Computed values

## tetragonal AlCoPtTa (No. 99)
HSE06 results
theoretical energy band gap: 0.00 eV